Crystal; Symmetry; Case; Theory; Remark; Result
dolerophanite (Cu2SO5); -; N_O (site 3 of 4), on 1 of 20 sublattice sites; r2SCAN; -; "M_tot per cell 9 μB; highest spin magnetic moment among all atomic sites 0.726 μB"
K2HF; P4/mmm; Ba_K (next to 4 F and 2 H), on 1 of 16 sublattice sites; HSE06; doubtful; M_tot per cell 0.999 μB
Cs2N3Br; P4/mbm; Vac_Cs^×, simulation box of 24 atoms; r2SCAN; -; "M_tot per cell 1 μB; highest spin magnetic moment among all atomic sites 0.066 μB"
AgInSe2 (silver indium selenide); R-3m; Mn_Ag, x_Mn = 25%; PBEsol+SOC; doubtful: the moment doesn't fit the electron count, so bands are partly filled on this k-mesh; "M_tot per cell 4.96 μB; highest spin magnetic moment among all atomic sites 4.262 μB; maximum absolute local orbital moment 0.015 μB"
Rb2ZnAsH; P2_1/m; Vac_Rb^× (17-fold site), simulation box of 30 atoms; PBEsol; -; "M_tot per cell 1 μB; highest spin magnetic moment among all atomic sites 0.097 μB"
Ag2CdSnS3Se; Cm; Co_Ag, on 1 of 8 sublattice sites; PBEsol; doubtful: the moment doesn't fit the electron count, so bands are partly filled on this k-mesh; "M_tot per cell 2.167 μB; highest spin magnetic moment among all atomic sites 1.720 μB"
Cu3Au-type PtNi3; -; Si_Ni, on 1 of 24 sublattice sites; PBEsol; doubtful; M_tot per cell 15.95 μB
Ca3Sn2O7; Cmc2_1; N_O (next to 2 Ca and 2 Sn), on 1 of 14 sublattice sites; LDA; -; "M_tot per cell 0.998 μB; highest spin magnetic moment among all atomic sites 0.525 μB"
ordered W0.5Mo0.5STe; R3m; Bi_S (next to 3 Mo), on 1 of 8 sublattice sites; LDA; doubtful: the moment doesn't fit the electron count, so bands are partly filled on this k-mesh; "M_tot per cell 0.525 μB; highest spin magnetic moment among all atomic sites 0.093 μB"
SiN2; Pa-3; Se_N, on 1 of 16 sublattice sites; TASK; -; "M_tot per cell 1 μB; highest spin magnetic moment among all atomic sites 0.226 μB"
Mg2CuInSe4; Cm; neutral In vacancy, 32-atom cell; r2SCAN; doubtful: the moment doesn't fit the electron count, so bands are partly filled on this k-mesh; "M_tot per cell 1.143 μB; highest spin magnetic moment among all atomic sites 0.169 μB"
Cs2AgAuCl2Br4; I4/mmm; S_Cl, on 1 of 8 sublattice sites; r2SCAN; -; "M_tot per cell 1 μB; highest spin magnetic moment among all atomic sites 0.631 μB"
ordered Hf0.8Zr0.2S2; C2/m; As_S (site 1 of 5), x_As = 5%; LDA; doubtful; "M_tot per cell 0.193 μB; highest spin magnetic moment among all atomic sites 0.072 μB"
Hf2ZrCr2N5; R-3m; N_i^×, simulation box of 40 atoms; HISS; -; "M_tot per cell 22.11 μB; highest spin magnetic moment among all atomic sites 2.604 μB"
P4N3Cl11; R3; S_N, on 1 of 6 sublattice sites; BEEF-vdW; -; "M_tot per cell 1 μB; highest spin magnetic moment among all atomic sites 0.242 μB"
Hf3Fe2Cu; P4/mmm; Ni substituting for Fe, 1 in 8; r2SCAN; doubtful; "M_tot per cell 1.925 μB; highest spin magnetic moment among all atomic sites 1.094 μB"
enargite-type copper thiophosphate; -; I_S (site 2 of 3), on 1 of 16 sublattice sites; PBEsol; doubtful: the moment doesn't fit the electron count, so bands are partly filled on this k-mesh; "M_tot per cell 0.711 μB; highest spin magnetic moment among all atomic sites 0.121 μB"
ordered Ba0.5Sr0.5FeO3; P4/mmm; Vac_Ba^×, simulation box of 40 atoms; HSE06; doubtful; M_tot per cell 30 μB
Mg2Cd3SSe4; Imm2; neutral Cd vacancy (next to 1 S and 3 Se), 30-atom cell; r2SCAN; -; "M_tot per cell 2 μB; highest spin magnetic moment among all atomic sites 0.341 μB"
ordered In0.4Ga0.6P0.8Sb0.2; P1; Vac_In^× (site 1 of 2), simulation box of 30 atoms; LDA; doubtful; M_tot per cell 0.998 μB
half-Heusler TiPtGe; F-43m; Rh_Ge, on 1 of 8 sublattice sites; MVS; doubtful; "M_tot per cell 0.922 μB; highest spin magnetic moment among all atomic sites 0.445 μB"
RbCrCl3; C2/c; Fe_Cr (site 2 of 2), on 1 of 8 sublattice sites; r2SCAN+rVV10; not the ground state; "M_tot per cell 32 μB; highest spin magnetic moment among all atomic sites 3.614 μB"
Bi4V2O11; P-1; Ge_Bi (site 1 of 2), on 1 of 8 sublattice sites; r2SCAN+D3(BJ)-ATM; -; "M_tot per cell 1 μB; highest spin magnetic moment among all atomic sites 0.705 μB"
hexagonal Ga2S3; P61; Sb substituting for S (site 1 of 3), 1 in 18; PBEsol; doubtful; "M_tot per cell 0.117 μB; highest spin magnetic moment among all atomic sites 0.027 μB"